1. BST50 (BaSrTi₂O₆) (R3m): PBEsol+U (remark: doubtful: the cell and its end members may not have kept one structure) E_mix (ref. BaTiO₃ and SrTiO₃, both R3m) 6.394 meV/atom